{"compound": "O6RuSrTe", "space_group": "P312", "system": "uniaxial [0001] strain of -2.4%", "method": "HSE06", "lowest optical phonon at the zone centre (negative if imaginary) [cm⁻¹]": 128.3}
{"compound": "LiP3Si2", "space_group": "Imm2", "system": "+1.5% [001]/[100] shear strain", "method": "r2SCAN", "lowest optical phonon at the zone centre (negative if imaginary) [cm⁻¹]": 100.1}